DFT results

crystal & symmetry & method & formation energy from the elements [eV/atom] \\
\hline
Sn$_3$As$_4$ & No. 166 & DFT-PBEsol & 0.0 \\